Calculated properties

Calculations on CH3OH(ads) → CH2OH(ads) + H(ads) on Me-amd-precovered (2.5 nm⁻²) Rh(111) (1.57 nm² cell, Me-amd: N,N'-dimethylacetamidinate) with rev-vdW-DF2 yield a breaking C-H bond distance at the TS of 1.52 angstrom, a rigid-slab imaginary frequency at the first-order saddle point, given as a positive number of 922 cm⁻¹, a Q_ads^TS (Bader, net) of -0.08 e and a change in forward activation energy on including zero-point energy of -0.16 eV.
Calculations on the reaction Ru(cymene)(chd)* → Ru(cyclo[C(CH(CH2)(CH3))CHCHC(CH3)CHCH])(chd)* + H* on Ru(10-15) precovered with 0.6 cymene per nm² (1.69 nm² cell, chd: 1,3-cyclohexadiene, cymene: p-cymene) with rev-vdW-DF2 (remark: the search may have missed a lower arrangement of the layer) yield a breaking C-H bond distance at the TS of 1.55 angstrom, a rigid-slab imaginary frequency at the first-order saddle point, given as a positive number of 915 cm⁻¹, a Q_ads^TS (Bader, net) of -1.03 e and a change in forward activation energy on including zero-point energy of -0.12 eV.
With rev-vdW-DF2, we obtain for the elementary step CHCHCCH(O)CH2CH2CC* + O* → CCHCCH(O)CH2CH2CC* + OH* on Ir(100) a breaking C-H bond distance at the TS of 1.40 angstrom, a r(H···O) of the newly forming bond in the transition structure of 1.25 angstrom, a rigid-slab imaginary frequency at the first-order saddle point, given as a positive number of 1544 cm⁻¹, a Q_ads^TS (Bader, net) of -1.82 e and a change in forward activation energy on including zero-point energy of -0.16 eV.
Calculations on CH3CCHCCH3(a) → CH3CCHCCH2(a) + H(a) on CoSi2(110)-Co/Si with rev-vdW-DF2 yield a breaking C-H bond distance at the TS of 1.66 angstrom, a rigid-slab imaginary frequency at the first-order saddle point, given as a positive number of 818 cm⁻¹, a Q_ads^TS (Bader, net) of -1.59 e and a change in forward activation energy on including zero-point energy of -0.18 eV.
With rev-vdW-DF2, we obtain for the reaction Mo(CH2CHCH2)Cp(CO)2* → Mo(cyclo[CCHCHCHCH])(CH2CHCH2)(CO)2* + H* on Mo(321) precovered with 1.8 (Cp) per nm² (cell cross-section 1.67 nm^2) a breaking C-H bond distance at the TS of 1.52 angstrom, a rigid-slab imaginary frequency at the first-order saddle point, given as a positive number of 1196 cm⁻¹, a Q_ads^TS (Bader, net) of -3.58 e and a change in forward activation energy on including zero-point energy of -0.19 eV.
Calculations on the dissociation of adsorbed CH3CH(CH3)O into adsorbed CH3C(CH3)O and H on Pt(111) with rev-vdW-DF2 yield a breaking C-H bond distance at the TS of 1.41 angstrom, a rigid-slab imaginary frequency at the first-order saddle point, given as a positive number of 541 cm⁻¹, a Q_ads^TS (Bader, net) of -0.11 e and a change in forward activation energy on including zero-point energy of -0.19 eV.